Calculated properties

According to r2SCAN, a Zn atom (neighbours O at 1.90, 1.97 and 2.03 Å; H at 1.65 Å; nearest metal Ga at 2.97 Å; 1.65 Å from the defect) at an O vacancy holding two H (charge +2; as one H on metal and a hydroxyl; the missing O was bonded to 3 In and 1 Zn; nearest metals Zn at 1.7 Å, In at 2.2 Å, In at 2.3 Å, In at 2.5 Å and Zn at 3.0 Å) in InGaZnO4 in the amorphous phase (remark: not checked against measurements; a learned potential made the glass; without the cell's charged background, about 0.2 eV higher per unit of positive charge; with the core hole its sign may differ) has a Zn 1s binding energy shift without final-state effects, relative to the Zn average in the defect-free film of 0.89 eV and a change in the atom's initial-state Zn 1s binding energy on introducing the defect of 0.66 eV.